free-standing (111) slab of polar orthorhombic (Pca21) ZrO2 with 8 cation layers, polar axis c, with 4 H2O taken up on each face per 46 Å² cell by r2SCAN+rVV10 (remark: not checked against measurements; some molecules are loosely bound and turn easily; sensitive to the arrangement of H; the k-mesh can miss a band edge) → ionisation energy of the positively polarised face 3.46 eV, ionization energy of the negative polar surface 7.68 eV, electron affinity (positive polarization face) 1.27 eV, χ (P⁻ surface) 5.49 eV, theoretical electronic band gap (counting any surface states) 2.2 eV
slab model of the tetragonal HfO2 (101) surface (P42/nmc, free-standing, 5 cation layers), indexed on a 3.6 × 3.6 × 5.2 Å cell, with 1 × (O added as a peroxide) on each face per 45 Å² cell by r2SCAN+rVV10 (remark: the same calculation in HSE06 missed its lab check; the k-mesh can miss a band edge) → bulk-referenced ionization potential (average of the two surfaces) 8.28 eV
free-standing (100) slab of polar orthorhombic (Pca21) Hf0.5Zr0.5O2 with 4 cation layers, polar axis c, Hf and Zr in alternate planes, in-plane lattice relaxed, with areas as cut, bare, faces named by its polarization as cut by HSE06 on r2SCAN+rVV10 geometries (remark: not checked against measurements; the film left that phase as it relaxed, and what it became depends on the search; the k-mesh can miss a band edge) → ionisation energy of the positively polarised face 9.25 eV, ionization energy of the negative polar surface 9.24 eV, electron affinity (positive polarization face) 3.51 eV, χ (P⁻ surface) 3.50 eV, theoretical electronic band gap (counting any surface states) 5.7 eV